First-principles data

Mg2TaN3 (magnesium tantalum nitride) (space group Cmc21) / r²SCAN / largest eigenvalue of κ_lat (r2SCAN, phonon BTE, T = 300 K): 38.45 W/m-K
ilmenite sodium metabismuthate (space group R-3) / r²SCAN / largest eigenvalue of κ_lat (r2SCAN, phonon BTE, T = 300 K): 6.50 W/m-K
GeSiO4 (space group P3121), temperature: 300 / r²SCAN / largest eigenvalue of κ_lat (r2SCAN, phonon BTE, T = 300 K): 9.49 W/m-K / isotopically pure average lattice thermal conductivity at 300 K (r2SCAN, BTE): 6.53 W/m-K / Γ_4ph/Γ_total of heat-carrying phonons at 300 K (r2SCAN, BTE): 21.0 % / thermal-conductivity-weighted median phonon mean free path at 300 K from r2SCAN BTE calculations: 46.6 nm / κ_lat along the a axis at 300 K from the phonon Boltzmann equation in r2SCAN: 4.97 W/m-K / κ_ph(300 K) parallel to b from the Peierls–Boltzmann equation at the r²SCAN level: 4.97 W/m-K
DyAgTe2 (dysprosium silver telluride) (space group P-421m) / r²SCAN / largest eigenvalue of κ_lat (r2SCAN, phonon BTE, T = 300 K): 1.02 W/m-K
HfSe3 (space group P21/m) / r2SCAN+rVV10 / largest eigenvalue of κ_lat (r2SCAN, phonon BTE, T = 300 K): 8.01 W/m-K
CdAg2SiTe4 (space group I-42m), temperature: 300 / r²SCAN / largest eigenvalue of κ_lat (r2SCAN, phonon BTE, T = 300 K): 1.00 W/m-K / isotopically pure average lattice thermal conductivity at 300 K (r2SCAN, BTE): 0.97 W/m-K / Γ_4ph/Γ_total of heat-carrying phonons at 300 K (r2SCAN, BTE): 28.1 % / thermal-conductivity-weighted median phonon mean free path at 300 K from r2SCAN BTE calculations: 40.3 nm / κ_lat along the a axis at 300 K from the phonon Boltzmann equation in r2SCAN: 1.00 W/m-K / κ_ph(300 K) parallel to b from the Peierls–Boltzmann equation at the r²SCAN level: 1.00 W/m-K
Cd2ZnSe3 (cadmium zinc selenide) (space group Cc) / r2SCAN+rVV10 / largest eigenvalue of κ_lat (r2SCAN, phonon BTE, T = 300 K): 4.46 W/m-K
Tl2BaTe2 (thallium barium telluride) (space group R-3m) / r2SCAN+rVV10 / largest eigenvalue of κ_lat (r2SCAN, phonon BTE, T = 300 K): 1.21 W/m-K
Ba2Mg2Sb3 (barium magnesium antimonide) (space group C2/m) / r2SCAN+rVV10 / largest eigenvalue of κ_lat (r2SCAN, phonon BTE, T = 300 K): 2.90 W/m-K
Sc4SeS5 (space group Cm), temperature: 300 / r²SCAN / largest eigenvalue of κ_lat (r2SCAN, phonon BTE, T = 300 K): 4.83 W/m-K / isotopically pure average lattice thermal conductivity at 300 K (r2SCAN, BTE): 4.50 W/m-K / Γ_4ph/Γ_total of heat-carrying phonons at 300 K (r2SCAN, BTE): 3.7 % / thermal-conductivity-weighted median phonon mean free path at 300 K from r2SCAN BTE calculations: 38.8 nm / κ_lat along the a axis at 300 K from the phonon Boltzmann equation in r2SCAN: 4.80 W/m-K / κ_ph(300 K) parallel to b from the Peierls–Boltzmann equation at the r²SCAN level: 4.49 W/m-K
La3InO6 (lanthanum indium oxide) (space group Cmc21) / r²SCAN / largest eigenvalue of κ_lat (r2SCAN, phonon BTE, T = 300 K): 3.87 W/m-K
CsSnSe3 (cesium tin selenide) (space group P-1) / r2SCAN+rVV10 / largest eigenvalue of κ_lat (r2SCAN, phonon BTE, T = 300 K): 1.16 W/m-K
LuTiSbO6 (space group P312) / r²SCAN / largest eigenvalue of κ_lat (r2SCAN, phonon BTE, T = 300 K): 9.09 W/m-K
CuMg2GaSe4 (copper magnesium gallium selenide) (space group I-42m) / r²SCAN / largest eigenvalue of κ_lat (r2SCAN, phonon BTE, T = 300 K): 5.88 W/m-K
cubic gallium mononitride / r2SCAN+rVV10 / largest eigenvalue of κ_lat (r2SCAN, phonon BTE, T = 300 K): 234.01 W/m-K
Cd5SeS4 (space group I-4), temperature: 300 / r2SCAN+rVV10 / largest eigenvalue of κ_lat (r2SCAN, phonon BTE, T = 300 K): 8.36 W/m-K / isotopically pure average lattice thermal conductivity at 300 K (r2SCAN, BTE): 8.01 W/m-K / Γ_4ph/Γ_total of heat-carrying phonons at 300 K (r2SCAN, BTE): 30.6 % / thermal-conductivity-weighted median phonon mean free path at 300 K from r2SCAN BTE calculations: 185.8 nm / κ_lat along the a axis at 300 K from the phonon Boltzmann equation in r2SCAN: 8.36 W/m-K / κ_ph(300 K) parallel to b from the Peierls–Boltzmann equation at the r²SCAN level: 8.36 W/m-K
BaSb2O6 (barium metaantimonate) (space group P-31m) / r²SCAN / largest eigenvalue of κ_lat (r2SCAN, phonon BTE, T = 300 K): 10.60 W/m-K
AgZn2GaSe4 (space group I-42m) / r2SCAN+rVV10 / largest eigenvalue of κ_lat (r2SCAN, phonon BTE, T = 300 K): 3.14 W/m-K
Ba5Ga6O14 (space group P21/c), temperature: 300 / r²SCAN / largest eigenvalue of κ_lat (r2SCAN, phonon BTE, T = 300 K): 1.59 W/m-K / isotopically pure average lattice thermal conductivity at 300 K (r2SCAN, BTE): 1.41 W/m-K / Γ_4ph/Γ_total of heat-carrying phonons at 300 K (r2SCAN, BTE): 11.8 % / thermal-conductivity-weighted median phonon mean free path at 300 K from r2SCAN BTE calculations: 13.4 nm / κ_lat along the a axis at 300 K from the phonon Boltzmann equation in r2SCAN: 1.55 W/m-K / κ_ph(300 K) parallel to b from the Peierls–Boltzmann equation at the r²SCAN level: 1.51 W/m-K
CdCu2GeTeS3 (space group Cm) / r²SCAN / largest eigenvalue of κ_lat (r2SCAN, phonon BTE, T = 300 K): 3.73 W/m-K
ErAgTe2 (erbium silver telluride) (space group P3m1), temperature: 300 / r2SCAN+rVV10 / largest eigenvalue of κ_lat (r2SCAN, phonon BTE, T = 300 K): 0.96 W/m-K / isotopically pure average lattice thermal conductivity at 300 K (r2SCAN, BTE): 0.85 W/m-K / Γ_4ph/Γ_total of heat-carrying phonons at 300 K (r2SCAN, BTE): 28.0 % / thermal-conductivity-weighted median phonon mean free path at 300 K from r2SCAN BTE calculations: 30.7 nm / κ_lat along the a axis at 300 K from the phonon Boltzmann equation in r2SCAN: 0.96 W/m-K / κ_ph(300 K) parallel to b from the Peierls–Boltzmann equation at the r²SCAN level: 0.96 W/m-K
TlLaSe2 (thallium lanthanum selenide) (space group R-3m) / r2SCAN+rVV10 / largest eigenvalue of κ_lat (r2SCAN, phonon BTE, T = 300 K): 1.51 W/m-K
Lu3Sb5O12 (space group I-43m) / r²SCAN / largest eigenvalue of κ_lat (r2SCAN, phonon BTE, T = 300 K): 1.25 W/m-K
zircon lutetium vanadate / r²SCAN / largest eigenvalue of κ_lat (r2SCAN, phonon BTE, T = 300 K): 7.70 W/m-K
Mg2Cu3SbO6 (space group R-3c) / r²SCAN / largest eigenvalue of κ_lat (r2SCAN, phonon BTE, T = 300 K): 17.67 W/m-K
chalcopyrite copper gallium ditelluride (space group I-42d), temperature: 300 / r²SCAN / largest eigenvalue of κ_lat (r2SCAN, phonon BTE, T = 300 K): 11.79 W/m-K / isotopically pure average lattice thermal conductivity at 300 K (r2SCAN, BTE): 12.00 W/m-K / Γ_4ph/Γ_total of heat-carrying phonons at 300 K (r2SCAN, BTE): 15.5 % / thermal-conductivity-weighted median phonon mean free path at 300 K from r2SCAN BTE calculations: 172.0 nm / κ_lat along the a axis at 300 K from the phonon Boltzmann equation in r2SCAN: 11.74 W/m-K / κ_ph(300 K) parallel to b from the Peierls–Boltzmann equation at the r²SCAN level: 11.74 W/m-K [experimental value: thermal conductivity = 0.064 W/(cm K) (chalcopyrite)]
Pb2PtO6 (lead platinum oxide) (space group Pnnm), temperature: 300 / r²SCAN (remark: without scattering by electrons) / largest eigenvalue of κ_lat (r2SCAN, phonon BTE, T = 300 K): 8.01 W/m-K / isotopically pure average lattice thermal conductivity at 300 K (r2SCAN, BTE): 7.30 W/m-K / κ_lat along the a axis at 300 K from the phonon Boltzmann equation in r2SCAN: 8.01 W/m-K / κ_ph(300 K) parallel to b from the Peierls–Boltzmann equation at the r²SCAN level: 7.77 W/m-K / κ_ph ∥ c (300 K, BTE, r2SCAN): 6.09 W/m-K
BiGa2Se4 (bismuth gallium selenide) (space group P4/nnc) / r2SCAN+rVV10 / largest eigenvalue of κ_lat (r2SCAN, phonon BTE, T = 300 K): 4.73 W/m-K
Cd3Mg2TeS4 (space group I-4m2) / r²SCAN / largest eigenvalue of κ_lat (r2SCAN, phonon BTE, T = 300 K): 5.49 W/m-K
Lu2MoO6 (space group C2/c) / r²SCAN / largest eigenvalue of κ_lat (r2SCAN, phonon BTE, T = 300 K): 3.27 W/m-K
Mg2CdZnSe4 (magnesium cadmium zinc selenide) (space group I-42m) / r²SCAN / largest eigenvalue of κ_lat (r2SCAN, phonon BTE, T = 300 K): 8.10 W/m-K
SrMg2(AsO4)2 (space group R-3) / r²SCAN / largest eigenvalue of κ_lat (r2SCAN, phonon BTE, T = 300 K): 2.02 W/m-K